Calculated properties

Formula, System, Method, Remark, Result
aqueous-phase Si–N bond breaking by HF in silicon nitride modeled by the Si(NH2)F2-NH2 cluster, "explicit solvation by 3 further H2O, 1 mol dm⁻³ etchant, by an associative mechanism", ωB97M-V/C-PCM//B3LYP-D4, this method missed its lab check, "relative Gibbs energy of the pre-reactive complex (25 °C, separated reactants as zero) 29.8 kJ/mol; Gibbs free energy of the first transition state (Si-O bond formation and H transfer) relative to the separated reactants at 25 °C 38.3 kJ/mol; free energy of intermediate 1 (adduct) at 25 °C with respect to the separated reactants 16.4 kJ/mol; free energy at 25 °C of the second activated complex (2 hydrogen transfers) relative to the sum of the individual reactant free energies 33.0 kJ/mol; G_rel of intermediate 2 (adduct, 25 °C, reference: reactants at infinite separation) -23.8 kJ/mol; G_rel of the 3rd TS (2 H transfers, T = 25 °C, separated reactants as reference) -0.8 kJ/mol"
the aqueous oxidation of the Ge-H bond of GeH(GeH3)2-H (a cluster model of germanium) by HO2⁻, "1 further explicit water, etchant at 1 mol/L, one-step oxidation", r2SCAN-D4/SMD//B3LYP-D4, "this method missed its lab check; with so few waters the separated reactants lie too high, so the etchant seems too reactive", "relative Gibbs energy of the pre-reactive complex (25 °C, separated reactants as zero) 28.7 kJ/mol; ΔG(separated reactants → TS, 25 °C) for concerted formation of Ge–O and H–O and cleavage of Ge–H and O–O 78.7 kJ/mol; Gibbs energy ΔG of the post-reactive complex relative to the reactants at infinite separation (25 °C) -339.1 kJ/mol"
aqueous oxidation of the Si-H bond of Si(OSiH3)(SiH3)(OH)-H (a cluster model of silicon with oxygen) by H2O2, "1 M etchant, +3 explicit H2O, multi-step oxidation", ωB97M-V/SMD//B3LYP-D4, this method missed its lab check, "relative Gibbs energy of the pre-reactive complex (25 °C, separated reactants as zero) 26.7 kJ/mol; relative Gibbs energy of the intermediate adduct (25 °C, separated reactants taken as zero) 62.4 kJ/mol; free energy of the second transition state (H–O bond forming, Si–H and O–O bonds breaking, hydrogen transfer) with respect to the isolated reactants at 25 °C 119.0 kJ/mol; Gibbs energy ΔG of the post-reactive complex relative to the reactants at infinite separation (25 °C) -435.2 kJ/mol"
aqueous cleavage of the As-O bond of As(OH)2-OAs(OH)2 (a cluster model of the native oxide of a III-V compound of As) by F⁻, "explicit solvation by 3 further H2O, 1 mol dm⁻³ etchant, by an associative mechanism", ωB97M-V/C-PCM//B3LYP-D4, this method missed its lab check, "relative Gibbs energy of the pre-reactive complex (25 °C, separated reactants as zero) 1.4 kJ/mol; relative Gibbs energy of the intermediate adduct (25 °C, separated reactants taken as zero) 33.9 kJ/mol; ΔG of TS2 vs. separated reactants (As–O cleavage, 25 °C) 51.6 kJ/mol; Gibbs energy ΔG of the post-reactive complex relative to the reactants at infinite separation (25 °C) 15.1 kJ/mol"
the aqueous cleavage of the Hf-O bond of Hf(OH)3-OHf(OH)3 (a cluster model of HfO2) by NH2OH (by its O), "3 further explicit waters, etchant at 1 mol/L, a path on which the metal first binds the new group", r2SCAN-D4/SMD//B3LYP-D4, "this method missed its lab check; includes the metal's uptake of water; the metal may hold too few waters; forms with a further bridge, which can be much lower, were left out", "relative Gibbs energy of the pre-reactive complex (25 °C, separated reactants as zero) -92.1 kJ/mol; Gibbs free energy of the first transition state (Hf-O bond formation and H transfer) relative to the separated reactants at 25 °C -44.9 kJ/mol; free energy of intermediate 1 (bond not yet cleaved, new ligand other than water bound to the metal) at 25 °C with respect to the separated reactants -84.8 kJ/mol; G_rel of the 2nd TS (H transfer, 25 °C, reference: reactants at infinite separation) -76.6 kJ/mol; G(INT2) − G(separated reactants) at 25 °C (bond intact, new non-aqua ligand on the metal) -88.3 kJ/mol; Gibbs free energy of TS3 (Hf-O bond cleavage) relative to the separated reactants at 25 °C -42.1 kJ/mol"
Ge–Ge bond scission by HF2⁻ in water for the germanium model cluster GeH(OH)2–GeH3, "explicit solvation by 3 further H2O, 1 mol dm⁻³ etchant, by an associative mechanism", ωB97M-V/C-PCM//B3LYP-D4, this method missed its lab check, "relative Gibbs energy of the pre-reactive complex (25 °C, separated reactants as zero) 17.1 kJ/mol; ΔG_TS1 relative to the sum of the isolated reactants (Ge–F bond making, T = 25 °C) 46.8 kJ/mol; free energy of intermediate 1 (adduct) at 25 °C with respect to the separated reactants 32.3 kJ/mol; relative Gibbs energy of TS2 (Ge-Ge cleavage, 25 °C, separated reactants = 0) 110.5 kJ/mol; ΔG of the second intermediate vs. separated reactants (bond broken, new group bound to the center, 25 °C) 108.4 kJ/mol; G_rel of the 3rd TS (2 H transfers, T = 25 °C, separated reactants as reference) 112.8 kJ/mol"
aqueous-phase reaction of HF with Si(OH)3-SiH3 (Si cluster model) that breaks the Si-Si bond, "no further explicit waters, etchant at 1 mol/L, direct path with no adduct", ωB97M-V/SMD//B3LYP-D4, this method missed its lab check, "relative Gibbs energy of the pre-reactive complex (25 °C, separated reactants as zero) 6.8 kJ/mol; Gibbs energy of the transition state relative to the separated reactants (Si-F forms, Si-Si breaks and H transfer, 25 °C) 163.3 kJ/mol; Gibbs energy ΔG of the post-reactive complex relative to the reactants at infinite separation (25 °C) -138.6 kJ/mol"
splitting of the silicon model compound SiH(SiH3)2-SiH3 at the Si-Si bond by the F⁻ anion in water, "extra explicit H2O: 3, etchant: 1 mol/L, pathway: direct, no adduct", r2SCAN-D4/SMD//B3LYP-D4, this method missed its lab check, "relative Gibbs energy of the pre-reactive complex (25 °C, separated reactants as zero) 31.1 kJ/mol; Gibbs energy of the first transition state relative to the separated reactants (Si-F forms, Si-O forms and Si-Si breaks, 25 °C) 127.2 kJ/mol; G(intermediate) − G(separated reactants) at 25 °C (bond broken, new group on the center) 114.3 kJ/mol; G_rel of the 2nd TS (H transfer, 25 °C, reference: reactants at infinite separation) 109.3 kJ/mol; Gibbs energy ΔG of the post-reactive complex relative to the reactants at infinite separation (25 °C) 0.2 kJ/mol"
the aqueous cleavage of the Si-O bond of Si(CH3)(OH)2-OSi(OH)3 (a cluster model of a low-k organosilicate) by OH⁻, "3 further explicit waters, etchant at 1 mol/L, associative path", LC-ωPBE-D3(BJ)/SMD//B3LYP-D4, this method missed its lab check, "relative Gibbs energy of the pre-reactive complex (25 °C, separated reactants as zero) -15.1 kJ/mol; Gibbs free energy of the first transition state (Si-O bond formation and H transfer) relative to the separated reactants at 25 °C 43.1 kJ/mol; relative Gibbs energy of the intermediate adduct (25 °C, separated reactants taken as zero) 25.1 kJ/mol; ΔG of TS2 vs. separated reactants (Si–O cleavage, 25 °C) 41.8 kJ/mol; Gibbs energy ΔG of the post-reactive complex relative to the reactants at infinite separation (25 °C) -2.5 kJ/mol"
the aqueous cleavage of the Si-Si bond of SiH(SiH3)(OH)-SiH3 (a cluster model of silicon) by HF2⁻, "3 further explicit waters, etchant at 1 mol/L, associative path", ωB97M-V/C-PCM//B3LYP-D4, this method missed its lab check, "relative Gibbs energy of the pre-reactive complex (25 °C, separated reactants as zero) 22.4 kJ/mol; free energy of TS1 with respect to the isolated reactants at 25 °C (Si–F formation with 2 H transfers) 53.7 kJ/mol; free energy of intermediate 1 (adduct) at 25 °C with respect to the separated reactants 29.6 kJ/mol; relative Gibbs energy of TS2 (Si-Si cleavage, 25 °C, separated reactants = 0) 61.5 kJ/mol; ΔG of the second intermediate vs. separated reactants (bond broken, new group bound to the center, 25 °C) 56.2 kJ/mol; G_rel of the 3rd TS (2 H transfers, T = 25 °C, separated reactants as reference) 60.3 kJ/mol"
H2O2 oxidation of the Si–H bond of the Si model cluster SiH(SiH3)2–H in water, "1 M etchant, +3 explicit H2O, multi-step oxidation", r2SCAN-D4/SMD//B3LYP-D4, this method missed its lab check, "relative Gibbs energy of the pre-reactive complex (25 °C, separated reactants as zero) 30.2 kJ/mol; relative Gibbs energy of the intermediate adduct (25 °C, separated reactants taken as zero) 93.9 kJ/mol; G_rel of TS2 (H–O formation, Si–H and O–O scission, 25 °C, zero at isolated reactants) 103.1 kJ/mol; Gibbs energy ΔG of the post-reactive complex relative to the reactants at infinite separation (25 °C) -384.2 kJ/mol"
wet-etch step in which aqueous F⁻ breaks the Si-Ge bond of the SiGe cluster model SiH(GeH3)(SiH3)-GeH3, "explicit solvation by 3 further H2O, 1 mol dm⁻³ etchant, by an associative mechanism", ωB97M-V/C-PCM//B3LYP-D4, this method missed its lab check, "relative Gibbs energy of the pre-reactive complex (25 °C, separated reactants as zero) 45.1 kJ/mol; ΔG_TS1 relative to the sum of the isolated reactants (Si–F bond making, T = 25 °C) 47.7 kJ/mol; free energy of intermediate 1 (adduct) at 25 °C with respect to the separated reactants 42.7 kJ/mol; ΔG of the second intermediate vs. separated reactants (bond broken, new group bound to the center, 25 °C) 68.5 kJ/mol; ΔG(25 °C) for separated reactants → TS3 (H transfer accompanying Si–O formation) 85.6 kJ/mol; Gibbs energy ΔG of the post-reactive complex relative to the reactants at infinite separation (25 °C) -14.5 kJ/mol"
aqueous Ge-H bond breaking on germanium (GeH(GeH3)2-H cluster) with H3PO4 as the etching species, "extra explicit H2O: 3, etchant: 1 mol/L, pathway: direct, no adduct", PBE0-D3(BJ)/SMD//B3LYP-D4, this method missed its lab check, "relative Gibbs energy of the pre-reactive complex (25 °C, separated reactants as zero) 28.6 kJ/mol; Gibbs energy of the activated complex minus that of the isolated reactants at 25 °C (Ge–O formation and Ge–H rupture with 3-fold hydrogen transfer) 144.2 kJ/mol; Gibbs energy ΔG of the post-reactive complex relative to the reactants at infinite separation (25 °C) 18.4 kJ/mol"
nucleophilic cleavage by F⁻ of the Si–N bond in the Si(NH2)(OH)2-N(SiH3)2 cluster model of Si3N4 in aqueous media, "explicit solvation by 3 further H2O, 1 mol dm⁻³ etchant, by an associative mechanism", LC-ωPBE-D3(BJ)/SMD//B3LYP-D4, this method missed its lab check, "relative Gibbs energy of the pre-reactive complex (25 °C, separated reactants as zero) 24.1 kJ/mol; ΔG_TS1 relative to the sum of the isolated reactants (Si–F bond making, T = 25 °C) 49.4 kJ/mol; relative Gibbs energy of the intermediate adduct (25 °C, separated reactants taken as zero) 40.5 kJ/mol; ΔG of TS2 vs. separated reactants (Si–N cleavage, 25 °C) 93.2 kJ/mol; Gibbs energy ΔG of the post-reactive complex relative to the reactants at infinite separation (25 °C) -2.6 kJ/mol"
wet-etch step in which aqueous F⁻ breaks the Si-C bond of the SiC or SiCO model cluster Si(OH)3-CH2SiH3, "explicit solvation by 2 further H2O, 1 mol dm⁻³ etchant, by an associative mechanism", r2SCAN-D4/SMD//B3LYP-D4, this method missed its lab check, "relative Gibbs energy of the pre-reactive complex (25 °C, separated reactants as zero) -9.0 kJ/mol; ΔG_TS1 relative to the sum of the isolated reactants (Si–F bond making, T = 25 °C) 35.3 kJ/mol; relative Gibbs energy of the intermediate adduct (25 °C, separated reactants taken as zero) 24.2 kJ/mol; Gibbs free energy of TS2 (Si–C bond cleavage with H transfer) relative to the separated reactants at 25 °C 107.4 kJ/mol; Gibbs energy ΔG of the post-reactive complex relative to the reactants at infinite separation (25 °C) -69.4 kJ/mol"
the aqueous cleavage of the Si-O bond of SiF3-OGe(OH)3 (a cluster model of SiGe's oxide) by F⁻, "3 further explicit waters, etchant at 1 mol/L, associative path", PBE0-D3(BJ)/SMD//B3LYP-D4, this method missed its lab check, "relative Gibbs energy of the pre-reactive complex (25 °C, separated reactants as zero) 9.5 kJ/mol; free energy of intermediate 1 (adduct) at 25 °C with respect to the separated reactants -36.7 kJ/mol; ΔG of TS2 vs. separated reactants (Si–O formation, 25 °C) -11.5 kJ/mol; G_rel of intermediate 2 (adduct, 25 °C, reference: reactants at infinite separation) -18.3 kJ/mol; G_rel of the 3rd TS (3 H transfers, T = 25 °C, separated reactants as reference) 3.7 kJ/mol; Gibbs free energy change for forming the third intermediate (adduct) from the isolated reactants at 25 °C -3.8 kJ/mol"
the aqueous cleavage of the Ga-N bond of Ga(OH)2(H2O)-NH2 (a cluster model of GaN) by HCl, "3 further explicit waters, etchant at 1 mol/L, its parts already together, a path on which the metal first binds the new group", ωB97M-V/SMD//B3LYP-D4, this method missed its lab check; includes the metal's uptake of water; the metal may hold too few waters, "relative Gibbs energy of the pre-reactive complex (25 °C, separated reactants as zero) -18.8 kJ/mol; ΔG_TS1 relative to the sum of the isolated reactants (Ga–Cl bond making, T = 25 °C) -14.0 kJ/mol; ΔG(separated reactants → intermediate) at 25 °C, with the bond still intact and a new ligand other than water on the metal -32.9 kJ/mol; ΔG of TS2 vs. separated reactants (Ga–N cleavage, 25 °C) 6.6 kJ/mol; Gibbs energy ΔG of the post-reactive complex relative to the reactants at infinite separation (25 °C) -38.2 kJ/mol"
aqueous cleavage of the P-O bond of [P(O)(OH)2-OP(O)2(OH)]⁻ by water, "direct pathway with no adduct intermediate, in pure water, 3 extra water molecules treated explicitly", DLPNO-CCSD(T)/CBS//B3LYP-D4 plus ωB97M-V/SMD solvation, this method missed its lab check, "relative Gibbs energy of the pre-reactive complex (25 °C, separated reactants as zero) -13.6 kJ/mol; Gibbs energy of the transition state relative to the separated reactants (P-O forms and P-O breaks, 25 °C) 109.9 kJ/mol; Gibbs energy ΔG of the post-reactive complex relative to the reactants at infinite separation (25 °C) -39.3 kJ/mol"
wet chemical oxidation of the Ge-Si bond in SiGe (cluster model GeH(SiH3)2-SiH3) by HO2⁻ in water, "1 M etchant, +3 explicit H2O, multi-step oxidation", ωB97M-V/C-PCM//B3LYP-D4, this method missed its lab check, "relative Gibbs energy of the pre-reactive complex (25 °C, separated reactants as zero) 25.9 kJ/mol; ΔG_TS1 relative to the sum of the isolated reactants (Si–O bond making, T = 25 °C) 31.4 kJ/mol; Gibbs free energy of the first intermediate (bond intact) relative to the separated reactants at 25 °C 1.6 kJ/mol; free-energy change at 25 °C from the separated reactants to the second intermediate (in which the bond is broken and the site left vacant) -5.0 kJ/mol; Gibbs energy of the third transition state relative to the separated reactants (Ge-O forms and O-O breaks, 25 °C) 37.9 kJ/mol; Gibbs energy ΔG of the post-reactive complex relative to the reactants at infinite separation (25 °C) -405.4 kJ/mol"
cleavage of the Si–O bond by H3PO4 in water for the SiF3-OSi(OSiH3)3 cluster model of SiO2, "explicit solvation by 3 further H2O, 1 mol dm⁻³ etchant, by an associative mechanism", PBE0-D3(BJ)/SMD//B3LYP-D4, this method missed its lab check, "relative Gibbs energy of the pre-reactive complex (25 °C, separated reactants as zero) 20.4 kJ/mol; free energy of intermediate 1 (adduct) at 25 °C with respect to the separated reactants 13.2 kJ/mol; G_rel of intermediate 2 (adduct, 25 °C, reference: reactants at infinite separation) 40.2 kJ/mol; Gibbs free energy of TS3 (Si-O bond cleavage) relative to the separated reactants at 25 °C 48.6 kJ/mol; Gibbs energy ΔG of the post-reactive complex relative to the reactants at infinite separation (25 °C) 26.2 kJ/mol"
aqueous cleavage of the Si-N bond of SiCl(OH)2-NHSiH3 (a cluster model of nitride with leftover Cl) by F⁻, "explicit solvation by 3 further H2O, 1 mol dm⁻³ etchant, by an associative mechanism", PBE0-D3(BJ)/SMD//B3LYP-D4, this method missed its lab check, "relative Gibbs energy of the pre-reactive complex (25 °C, separated reactants as zero) 6.4 kJ/mol; ΔG_TS1 relative to the sum of the isolated reactants (Si–F bond making, T = 25 °C) 30.1 kJ/mol; relative Gibbs energy of the intermediate adduct (25 °C, separated reactants taken as zero) -7.5 kJ/mol; ΔG(TS2, Si–N cleavage + 2 H transfers) vs. separated reactants at 25 °C 70.8 kJ/mol; Gibbs energy ΔG of the post-reactive complex relative to the reactants at infinite separation (25 °C) -22.3 kJ/mol"
Ge–Ge bond scission by OH⁻ in water for the germanium model cluster Ge(GeH3)2F–GeH3, "3 further explicit waters, etchant at 1 mol/L", LC-ωPBE-D3(BJ)/SMD//B3LYP-D4, this method missed its lab check, "relative Gibbs energy of the pre-reactive complex (25 °C, separated reactants as zero) 27.4 kJ/mol; Gibbs energy ΔG of the post-reactive complex relative to the reactants at infinite separation (25 °C) 15.6 kJ/mol"
"HF attack on Ga(OH)2(H2O)–OSn(OH)3 with rupture of the Ga–O bond in aqueous solution (molecular model of indium, gallium, zinc or tin oxides such as IGZO or ITO)", "3 extra explicit H2O, [etchant] = 1 M, incoming ligand coordinates to the metal first", PBE0-D3(BJ)/SMD//B3LYP-D4, "this method missed its lab check; includes the metal's uptake of water; the metal may hold too few waters; forms with a further bridge, which can be much lower, were left out", "relative Gibbs energy of the pre-reactive complex (25 °C, separated reactants as zero) -31.6 kJ/mol; Gibbs free energy of the first transition state (Ga-F bond formation and H transfer) relative to the separated reactants at 25 °C -6.9 kJ/mol; ΔG(separated reactants → intermediate) at 25 °C, with the bond still intact and a new ligand other than water on the metal -73.4 kJ/mol; ΔG of TS2 vs. separated reactants (Ga–O cleavage, 25 °C) -30.3 kJ/mol; Gibbs energy ΔG of the post-reactive complex relative to the reactants at infinite separation (25 °C) -47.5 kJ/mol"
the aqueous cleavage of the Si-O bond of Si(OH)3-OZr(OH)3 (a cluster model of a silicate of Zr) by F⁻, "3 further explicit waters, etchant at 1 mol/L, associative path", r2SCAN-D4/SMD//B3LYP-D4, "this method missed its lab check; includes the metal's uptake of water; the metal may hold too few waters; forms with a further bridge, which can be much lower, were left out", "relative Gibbs energy of the pre-reactive complex (25 °C, separated reactants as zero) -49.1 kJ/mol; ΔG_TS1 relative to the sum of the isolated reactants (Si–F bond making, T = 25 °C) 22.8 kJ/mol; relative Gibbs energy of the intermediate adduct (25 °C, separated reactants taken as zero) -11.9 kJ/mol; ΔG of TS2 vs. separated reactants (Si–O cleavage, 25 °C) 8.5 kJ/mol; Gibbs energy ΔG of the post-reactive complex relative to the reactants at infinite separation (25 °C) -20.1 kJ/mol"
aqueous Si-O scission with H2F3⁻ as the etching species (Si(OH)3-OSi(OH)3 cluster for SiO2), "explicit solvation by 3 further H2O, 1 mol dm⁻³ etchant, by an associative mechanism", ωB97M-V/C-PCM//B3LYP-D4, this method missed its lab check, "relative Gibbs energy of the pre-reactive complex (25 °C, separated reactants as zero) -0.6 kJ/mol; ΔG_TS1 relative to the sum of the isolated reactants (Si–F bond making, T = 25 °C) 31.5 kJ/mol; relative Gibbs energy of the intermediate adduct (25 °C, separated reactants taken as zero) 19.7 kJ/mol; ΔG(separated reactants → TS2) for Si–O bond cleavage with transfer of hydrogen at 25 °C 38.5 kJ/mol; Gibbs energy ΔG of the post-reactive complex relative to the reactants at infinite separation (25 °C) -12.9 kJ/mol"
cleavage of the Sn–O bond by H3PO4 in water for the Sn(OH)3-OSn(OH)3 cluster model of SnO2, "3 extra explicit H2O, [etchant] = 1 M, incoming ligand coordinates to the metal first", PBE0-D3(BJ)/SMD//B3LYP-D4, "this method missed its lab check; includes the metal's uptake of water; the metal may hold too few waters; forms with a further bridge, which can be much lower, were left out", "relative Gibbs energy of the pre-reactive complex (25 °C, separated reactants as zero) -40.0 kJ/mol; Gibbs free energy of the first transition state (Sn-O bond formation and H transfer) relative to the separated reactants at 25 °C -26.5 kJ/mol; free energy of intermediate 1 (bond not yet cleaved, new ligand other than water bound to the metal) at 25 °C with respect to the separated reactants -40.3 kJ/mol; G(INT2) − G(separated reactants) at 25 °C (bond intact, new non-aqua ligand on the metal) -87.8 kJ/mol; Gibbs energy ΔG of the post-reactive complex relative to the reactants at infinite separation (25 °C) -51.9 kJ/mol"
Si cluster model SiH(SiH3)2-H undergoing Si-H oxidation by aqueous HO2⁻, "1 M etchant, +3 explicit H2O, multi-step oxidation", PBE0-D3(BJ)/SMD//B3LYP-D4, this method missed its lab check, "relative Gibbs energy of the pre-reactive complex (25 °C, separated reactants as zero) 29.9 kJ/mol; ΔG_TS1 relative to the sum of the isolated reactants (Si–O bond making, T = 25 °C) 34.8 kJ/mol; relative Gibbs energy of the intermediate adduct (25 °C, separated reactants taken as zero) 25.2 kJ/mol; free energy of the second transition state (H–O bond forming, Si–H and O–O bonds breaking, hydrogen transfer) with respect to the isolated reactants at 25 °C 69.2 kJ/mol; Gibbs energy ΔG of the post-reactive complex relative to the reactants at infinite separation (25 °C) -409.0 kJ/mol"
Si-Si bond breaking by HF in the presence of H3O⁺ in water for silicon modeled as a SiH2(SiH3)-SiH3 cluster, "3 extra explicit H2O, [preassociated etchant] = 1 M, direct route, no adduct", ωB97M-V/SMD//B3LYP-D4, this method missed its lab check, "relative Gibbs energy of the pre-reactive complex (25 °C, separated reactants as zero) 33.7 kJ/mol; ΔG‡ relative to separated reactants (Si-F forming, Si-Si breaking, 3 H transfers, 25 °C) 137.2 kJ/mol; Gibbs energy ΔG of the post-reactive complex relative to the reactants at infinite separation (25 °C) -48.8 kJ/mol"
splitting of the Si–N linkage of SiF3-N(SiH3)2 (a molecular model of silicon nitride) by a pair of HF molecules in aqueous media, "associative mechanism, 3 additional explicit waters, preformed etchant complex at 1 mol/L", PBE0-D3(BJ)/SMD//B3LYP-D4, this method missed its lab check, "relative Gibbs energy of the pre-reactive complex (25 °C, separated reactants as zero) 31.0 kJ/mol; free energy of TS1 with respect to the isolated reactants at 25 °C (Si–F formation with 2 H transfers) 44.0 kJ/mol; free energy of intermediate 1 (adduct) at 25 °C with respect to the separated reactants 12.4 kJ/mol; G_rel of the 2nd TS (H transfer, 25 °C, reference: reactants at infinite separation) 24.9 kJ/mol; G_rel of intermediate 2 (adduct, 25 °C, reference: reactants at infinite separation) 15.8 kJ/mol; ΔG(TS3, Si–O formation) vs. separated reactants at 25 °C 28.7 kJ/mol"
wet-etch step in which aqueous OH⁻ cleaves Si(OH)3-F at the Si-F bond, "explicit solvation by 3 further H2O, 1 mol dm⁻³ etchant, by an associative mechanism", r2SCAN-D4/SMD//B3LYP-D4, this method missed its lab check, "relative Gibbs energy of the pre-reactive complex (25 °C, separated reactants as zero) -28.9 kJ/mol; free energy of TS1 with respect to the isolated reactants at 25 °C (Si–O formation with 2 H transfers) 15.8 kJ/mol; relative Gibbs energy of the intermediate adduct (25 °C, separated reactants taken as zero) -18.9 kJ/mol; ΔG of TS2 vs. separated reactants (Si–F cleavage, 25 °C) -12.4 kJ/mol; Gibbs energy ΔG of the post-reactive complex relative to the reactants at infinite separation (25 °C) -44.7 kJ/mol"
aqueous cleavage of the Si-H bond of Si(SiH3)3-H (a cluster model of silicon) by water (helped by F⁻), "explicit solvation by 3 further H2O, 1 mol dm⁻³ etchant, by an associative mechanism", LC-ωPBE-D3(BJ)/SMD//B3LYP-D4, this method missed its lab check, "relative Gibbs energy of the pre-reactive complex (25 °C, separated reactants as zero) 30.0 kJ/mol; free energy of TS1 with respect to the isolated reactants at 25 °C (Si–O formation with 2 H transfers) 110.4 kJ/mol; relative Gibbs energy of the intermediate adduct (25 °C, separated reactants taken as zero) 101.2 kJ/mol; free energy of the second transition state (Si–H bond breaking and hydrogen transfer) with respect to the isolated reactants at 25 °C 142.4 kJ/mol; Gibbs energy ΔG of the post-reactive complex relative to the reactants at infinite separation (25 °C) -14.5 kJ/mol"
"the aqueous cleavage of the Sn-O bond of Sn(OH)3-OZn(OH)(H2O)2 (a cluster model of an oxide of In, Ga, Zn or Sn, such as IGZO or ITO) by HCl", "3 further explicit waters, etchant at 1 mol/L, its parts already together, a path on which the metal first binds the new group", r2SCAN-D4/SMD//B3LYP-D4, "this method missed its lab check; includes the metal's uptake of water; the metal may hold too few waters; forms with a further bridge, which can be much lower, were left out", "relative Gibbs energy of the pre-reactive complex (25 °C, separated reactants as zero) -131.6 kJ/mol; ΔG_TS1 relative to the sum of the isolated reactants (Sn–Cl bond making, T = 25 °C) -104.0 kJ/mol; ΔG(separated reactants → intermediate) at 25 °C, with the bond still intact and a new ligand other than water on the metal -152.4 kJ/mol; ΔG of TS2 vs. separated reactants (Sn–O cleavage, 25 °C) -90.4 kJ/mol; Gibbs energy ΔG of the post-reactive complex relative to the reactants at infinite separation (25 °C) -111.6 kJ/mol"